{"formula": "CdZnSSe", "sg": "Pm", "case": "(010) surface, 18.1 Å film", "xc": "DFT (PBEsol)", "electron affinity (EA) [eV]": 4.3}